First-principles data

SOGGA predicts that MgTi2Pt9 (P4/mmm) has a calculated band gap of 0.0 eV.